Computed values

[r2SCAN+U+rVV10] Fe7Sb10O18Cl8 (P-1, triclinic): CBM effective mass = 1.90 m_e
[r2SCAN+rVV10] TcI2F2 (Immm): CBM effective mass = 1.70 m_e
[r2SCAN] InGaMoO6 (P4_2nm, tetragonal): CBM effective mass = 0.88 m_e
[r2SCAN] Sr2CuRh3O8 (Cm, monoclinic): CBM effective mass = 15.00 m_e
[HSE06] 2H-tantalum(IV) selenide (P6_3/mmc, hexagonal): CBM effective mass = 1.80 m_e
[r2SCAN] KPa2O5F (P4/mmm, tetragonal): CBM effective mass = 11.00 m_e
[r2SCAN] RbCd2F5 (Immm, orthorhombic): CBM effective mass = 0.48 m_e
[r2SCAN] RaTa2V2O11 (R-3m, rhombohedral): CBM effective mass = 1.20 m_e
[r2SCAN+rVV10] C5H12N2S (C2/c, monoclinic): CBM effective mass = 3.50 m_e
[r2SCAN+rVV10] ordered Sr0.75Ca0.25S (P4/mmm, tetragonal): CBM effective mass = 0.42 m_e
[r2SCAN+rVV10] CsHgGa2Br8 (R-3, rhombohedral): CBM effective mass = 4.10 m_e
[r2SCAN] K3YIn2O6 (C2/m, monoclinic): CBM effective mass = 0.38 m_e
[r2SCAN+rVV10] amidopyrine (C13H17N3O) (Cc, monoclinic): CBM effective mass = 2.30 m_e
[r2SCAN+rVV10] Sr2MgAs2 (Cmc21): CBM effective mass = 0.38 m_e
[r2SCAN+rVV10] PbFCl-type barium hydride bromide: CBM effective mass = 0.52 m_e
[r2SCAN+rVV10] C9H21Cl2N3OPt (P-1, triclinic): CBM effective mass = 4.50 m_e
[r2SCAN+rVV10] LuPoBr (Pmmn, orthorhombic): CBM effective mass = 0.70 m_e
[r2SCAN+rVV10] CoSBr (Pmmn): CBM effective mass = 0.70 m_e
[r2SCAN+U] LaCoTcO6 (P312, trigonal): CBM effective mass = 8.30 m_e
[r2SCAN+rVV10] KCaIBr2 (Cmcm): CBM effective mass = 0.85 m_e
[r2SCAN+rVV10] NaCeSeS (R3m, rhombohedral): CBM effective mass = 4.20 m_e
[r2SCAN] K2Pt(H2O2)(CN)4 (C2/c, monoclinic): CBM effective mass = 0.54 m_e
[r2SCAN] Li2Sc2PaSe6 (C2/m, monoclinic): CBM effective mass = 0.89 m_e
[r2SCAN] Sr2CePuN4 (P2/m, monoclinic): CBM effective mass = 5.40 m_e